Computed values

ZnSiAsP (I2$_{1}$2$_{1}$2$_{1}$), temperature: 300, mass of: As, mass: 31.0
functional: Boltzmann equation in r²SCAN, with As's mass set to 31
Tr(κ$_{ph}$)/3 at T = 300 K from the phonon Boltzmann equation at the r2SCAN level, with one atomic species assigned a different mass: 22.75 W m⁻¹ K⁻¹
largest eigenvalue of κ$_{lat}$ (r2SCAN, phonon BTE, T = 300 K, one element's mass altered): 23.81 W m⁻¹ K⁻¹
minimum over directions of the lattice thermal conductivity κ$_{l}$ at 300 K from r2SCAN Boltzmann transport with mass substitution on one element: 22.20 W m⁻¹ K⁻¹
ratio of maximum to minimum directional lattice thermal conductivity at 300 K from the Boltzmann transport equation with r2SCAN and an altered atomic mass for one element: 1.07
isotopically pure average lattice thermal conductivity at 300 K (r2SCAN, BTE, one element's mass changed): 23.45 W m⁻¹ K⁻¹
mean phonon Γ/ω at 300 K (r2SCAN BTE, atomic mass of one species altered): 0.74 %

BaGa2O3S (Imm2), (110) surface
functional: r2SCAN
surface energy σ: 1.0 J m-2

Ni3Sn4 (C2/m)
functional: r2SCAN
D$_{calc}$: 8.68 g/cm3
signed distance to the hull of all other phases (positive above): 9 meV atom⁻¹
electronic DOS g(E$_{F}$): 0.39 per eV per atom
expt.: density = 8.64 g/cm³

Nd$_{2}$Ga$_{2}$Ge (Cmcm)
functional: r2SCAN
modulus of rigidity: 53 GPa
elastic modulus (E): 130 GPa

CaMoN$_{3}$ (C2/m)
functional: r2SCAN
mean atomic volume: 14 A^3/atom

ordered Mg$_{0.5}$Cd$_{0.5}$Br$_{2}$ (R$\bar{3}$m)
functional: r²SCAN+rVV10
modulus of rigidity: 11 GPa
elastic modulus (E): 28 GPa

Tb$_{2}$MgTiO$_{6}$ (P2$_{1}$/c)
functional: r²SCANh
formation energy per atom: -3.6 eV/atom

Sb$_{2}$TeSe$_{2}$ (R3m), temperature: 600, bands: hse06, doping: 19
functional: Boltzmann transport at a constant relaxation time (r²SCAN's bands fitted to HSE06's, with spin-orbit coupling)
p-type Seebeck coefficient S (10¹⁹ cm⁻³, 600 K, CRTA): 351 μV/K
hole inertial (conductivity) effective mass at 600 K for p = 10¹⁹ cm⁻³: 0.29 mₑ
Fermi surface complexity factor at a hole concentration of 10¹⁹ cm⁻³ and 600 K: 4.5
power factor S²σ at optimal hole doping at 600 K for a relaxation time of 10 fs: 53.2 μW/(cm K²)
p-type PF_max (best axis, 600 K, τ = 10 fs): 58.0 μW/(cm K²)
p-type PF_best/PF_worst at 600 K and the optimal doping for the best axis: 1.3

AlZr$_{4}$N$_{3}$ (P6$_{3}$/mmc)
functional: r2SCAN
avg. imaginary dielectric constant from band-to-band transitions (800–2500 nm): 45.5
mean absorption cross section per unit volume of a small sphere in water at wavelengths from 700 to 1350 nm: 3.9 μm² per μm³
mean absorption cross section per unit volume of a small sphere in water at wavelengths from 400 to 700 nm: 19.7 μm² per μm³

Ba$_{3}$SrNb$_{2}$O$_{9}$ (P6$_{3}$/m)
functional: an optimally tuned hybrid with spin-orbit coupling
calculated electronic band gap: 5.9 eV

LiHg$_{3}$ (P6$_{3}$/mmc)
functional: r2SCAN
formation energy per atom: -0.2 eV/atom
expt.: formation enthalpy = -26.8 kcal/mol

Hg5TeSe4 (P3m1)
functional: r²SCAN+rVV10
modulus of rigidity: 12 GPa
elastic modulus (E): 33 GPa

CuHg2AlTe4 (I-4), temperature: 300
functional: r2SCAN
lattice thermal conductivity along the most conductive direction at 300 K (BTE, r2SCAN): 1.26 W m⁻¹ K⁻¹
isotropic average of the lattice thermal conductivity tensor at 300 K without isotopic disorder (phonon Boltzmann equation, r2SCAN meta-GGA): 1.19 W m⁻¹ K⁻¹
fractional four-phonon contribution to the inverse lifetime of heat-carrying phonons at 300 K from Boltzmann transport theory at the r2SCAN level: 27.8 %
thermal-conductivity-weighted median phonon mean free path at 300 K from r2SCAN BTE calculations: 102.6 nm
κ$_{L}$ along a at 300 K (BTE, r2SCAN): 1.15 W m⁻¹ K⁻¹
BTE-calculated b-direction phonon thermal conductivity κ$_{ph}$ at 300 K in r2SCAN: 1.15 W m⁻¹ K⁻¹

ZnN$_{4}$H$_{8}$Cl$_{2}$ (C2/m)
functional: r²SCAN+rVV10
maximum phonon frequency ω$_{max}$ at the Gamma point (no NAC): 3449 1/cm
dominant Raman peak position (120–400 cm⁻¹ window): 166 1/cm
dS/dΩ of the strongest Raman line within 120–400 cm⁻¹: 32.2 10⁻⁹ per cm and steradian
fraction of the full spectrum's integrated Raman intensity due to the strongest line from 120 to 400 cm⁻¹: 6 %
Raman efficiency summed over all non-longitudinal modes between 120 and 400 cm⁻¹: 109.9 10⁻⁹ per cm and steradian

NaSr$_{7}$ (Fm$\bar{3}$m)
functional: r2SCAN
mean atomic volume: 55 A^3/atom

BaGe$_{2}$P$_{2}$ (P4$_{2}$mc)
functional: Boltzmann equation in the hybrid HSE06
relative coherence contribution to the lattice thermal conductivity at 300 K (HSE06): 6.94 %
κ$_{ph}$ anisotropy ratio (max/min, 300 K, HSE06-BTE): 1.03
smallest eigenvalue of κ$_{lat}$ (HSE06, phonon BTE, T = 300 K): 2.12 W m⁻¹ K⁻¹
HSE06 average phonon linewidth-to-frequency ratio at 300 K: 2.0 %
average lattice thermal conductivity at 300 K from the Boltzmann transport equation (HSE06): 2.17 W m⁻¹ K⁻¹